DFT results

NbVS4, two-dimensional crystal, +4% in-plane biaxial strain
functional: PBEsol
remark: doubtful
energy relative to the unstrained cell: 30.50 meV/atom
mean in-plane stress, positive in tension: 4.574 N/m

CoAsO3 (space group R3c), under biaxial strain of +3% in the (0001) plane
functional: MACE-MPA-0 (machine-learned potential)
remark: doubtful: it relaxed to a cell whose proportions differ from the given one's by over 8%
energy relative to the unstrained cell: 14.58 meV/atom
mean in-plane stress, positive in tension: 5.563 GPa

AgCu3Ni2Sn2 (space group Amm2), -1.5% biaxial strain in the (010) plane
functional: PET-MAD-S 1.6 (machine-learned potential)
energy relative to the unstrained cell: 2.443 meV/atom
mean in-plane stress, positive in tension: -1.712 GPa

VRbCl3 (space group P6_3/mmc), under biaxial strain of +1.5% in the (0001) plane
functional: MACE-MPA-0 (machine-learned potential)
energy relative to the unstrained cell: 1.190 meV/atom
mean in-plane stress, positive in tension: 0.411 GPa

ordered CoGe0.5Si0.5 (space group P2_1), +1.5% shear, axes [001] and [010]
functional: PBEsol
energy relative to the unstrained cell: 0.875 meV/atom
shear stress: 1.668 GPa

ordered HgSe0.25Te0.75 (space group P-43m), uniaxially strained by -3.6% along [111]
functional: r2SCAN
energy relative to the unstrained cell: 5.869 meV/atom
uniaxial stress, positive in tension: -1.572 GPa

YLaO3 (space group P3m1), under biaxial strain of +1.5% in the (10-10) plane
functional: MACE-MPA-0+D3(BJ) (machine-learned potential)
energy relative to the unstrained cell: 1.236 meV/atom
mean in-plane stress, positive in tension: 0.999 GPa

Zr3P2S3 (space group P-62m), -1.5% uniaxial strain along [0001], other dimensions held
functional: PET-OMAD-S (machine-learned potential)
energy relative to the unstrained cell: 1.919 meV/atom
uniaxial stress, positive in tension: -2.146 GPa